Simulation summary

Compound  System  Functional  Remark  C_Q(¹⁷O) [MHz]
amorphous Ga-Zn oxide (Ga:Zn = 1:2)  O atom (bonded to 1 Ga and 3 Zn; 2.62 Å from the defect) at an O vacancy holding one H (charge +1; as H on metal; the missing O was bonded to 1 Ga and 3 Zn; nearest metals Zn at 1.7 Å, Zn at 2.3 Å, Zn at 2.5 Å, Zn at 2.6 Å and Ga at 3.3 Å)  HSE06 on r2SCAN geometries  such values missed their lab check; a learned potential made the glass; includes a lasting rearrangement of the glass  -5.43